According to r2SCAN, CaCrP2O8 (space group C2/m, #12) has a volume per atom of 12 Å³ per atom.

At the r²SCAN+rVV10 with HSE06 band edges level, Ge vacancy in GeSi2As3 (space group C2/m) (in the growth that favours it most) (remark: further charges may be stable) shows an E_f(q = 0, EF = E_VBM) of 1.90 eV, an E_f(q = -1, EF = E_VBM) of 2.71 eV, an E_f(q = -2, EF = E_VBM) of 3.83 eV, an E_f(q = -3, EF = E_VBM) of 5.32 eV and an E_f(q = -4, EF = E_VBM) of 6.86 eV.

At the r2SCAN level, a (0 0 1)-oriented CrO2 surface (space group Pnma, #62) (terminated by 2 O, with Cr beneath) shows a local moment on the chromium atoms nearest the surface of 1.66 μB.

At the r2SCAN level, the (001) surface of La5Gd3O12 (space group P1) (ending in La3GdO6 over LaO2 and O, from the bulk band edges) shows a valence band maximum below the vacuum level of 4.4 eV.

At the r²SCAN+rVV10 with HSE06 band edges level, Sb vacancy in MgSnSb2 (space group I-42d) (in the growth that favours it most) shows a defect formation energy with EF halfway between the VBM and CBM of 1.66 eV.

According to r2SCAN, ZnS (space group P6_3mc, #186) has an E_hull of 0.0 meV/atom, a cohesion energy of 3.19 eV per atom and a D_calc of 4.13 g/cm^3. When ZnS (phase not stated) is measured, the density is 4 g/cm³ (powder, typical pigment grade). When ZnS (zinc blende, F-43m) is measured, the cohesive energy is 609 kJ/mol.

According to r²SCAN+rVV10, a (0 0 1)-oriented InMg2AgSe4 surface (space group Cm, #8) (Ag-terminated, with Se beneath, from the bulk band edges) has a valence band maximum below the vacuum level of 4.7 eV.

According to r2SCAN, the (110) surface of Ca2BiVO6 (space group Cmc21) (ending in O over CaO, from the bulk band edges) has an electron affinity χ of 2.2 eV.